Simulation summary

- trigonal Sc4In2O9 (P-3c1, #165): DD-RSH-CAM with spin-orbit coupling calculated DD-RSH-CAM minimum direct gap minus fundamental gap 0.00 eV
- orthorhombic La4GeTe3 (Cmmm, #65), (201) slab: DFT-PBEsol surface energy 0.5 J m⁻²
- K3TiS3 (C2/m): r2SCAN+rVV10 mass density 2.20 g cm⁻³, energy relative to competing phases 6 meV/atom, cohesive energy per atom 3.93 eV atom⁻¹
- trigonal YAl2Ge2 (P-3m1, #164): r2SCAN, intrinsic part, bands filled at 300 K unconventional spin Hall conductivity (r²SCAN, spin polarisation along the spin flow) 7 ħ/e S/cm, spin-Hall conductivity (SHC) at the r²SCAN level -6 ħ/e S/cm
- monoclinic CdP4 (P21/c, #14), (100) slab: DFT-r2SCAN surface energy 0.5 J m⁻²
- chalcopyrite MgSnP2: DFT-HSE06 calculated direct band gap 2.13 eV, calculated band gap in the presence of spin-orbit coupling 2.11 eV, mass density 3.41 g cm⁻³, energy relative to competing phases -3 meV/atom
- rocksalt YN (Fm-3m, #225): r2SCAN, Reuss's bound at 300 K bulk modulus (Reuss bound) at 300 K calculated with r²SCAN 163.7 GPa
- SiTe (Cmc21): G0W0 with spin-orbit coupling calculated band gap 1.1 eV [experimental value: SiTe (amorphous): optical gap 1.24 eV (mobility edge to mobility edge transition, pump-probe reflectivity)]